First-principles data

1. V$_{4}$GaSiC$_{2}$ in #187: r2SCAN compression modulus 203 GPa
2. SrHf$_{2}$F$_{10}$ in #15: r2SCAN compression modulus 44 GPa
3. TaNbMo in #107: r2SCAN compression modulus 213 GPa [observed: TaNbMo (bcc, Im-3m): bulk modulus 174 GPa (polycrystal, as laser-clad deposit, some gas porosity)]
4. NiInTeO$_{6}$ in #102: r2SCAN+U compression modulus 165 GPa
5. Ca2ZnP2 in Cmc21: r2SCAN compression modulus 59 GPa
6. Mn$_{2}$CoPtN in #123: r2SCAN compression modulus 169 GPa
7. SmBS3 in Pna21: r2SCAN compression modulus 60 GPa
8. TiMnRh$_{2}$ in #123: r2SCAN compression modulus 190 GPa
9. Co$_{3}$RuS$_{8}$ in #148: r2SCAN compression modulus 128 GPa
10. CaY$_{2}$PtO$_{6}$ in #14: r2SCAN compression modulus 151 GPa
11. BaPtSi$_{2}$ in #59: r2SCAN compression modulus 74 GPa
12. Sc$_{3}$ZrO in #123: r2SCAN compression modulus 85 GPa